DFT results

Calculations on the tetragonal Pt$_{2}$Pd$_{3}$Cu(110) surface [No. 123] (film thickness 3.9 Å) with PBEsol (remark: doubtful) yield a density of states N(E) averaged over approximately E$_{F}$ ± 0.2 eV of 1.490 states/eV per atom. With HSE06, we obtain for the tetragonal Zr$_{2}$BiO$_{2}$(101) surface [No. 139] (film thickness 3.5 Å) a density of states N(E) averaged over approximately E$_{F}$ ± 0.2 eV of 0.261 states/eV per atom. Calculations on the trigonal BaCaAg$_{2}$Zn$_{2}$(11$\bar{2}$0) surface [No. 164] (film thickness 7.0 Å) with r²SCAN yield a density of states N(E) averaged over approximately E$_{F}$ ± 0.2 eV of 0.620 states/eV per atom. With r²SCAN, we obtain for the tetragonal Pt$_{5}$Al(110) surface [No. 123] (film thickness 3.9 Å) a density of states N(E) averaged over approximately E$_{F}$ ± 0.2 eV of 1.096 states/eV per atom.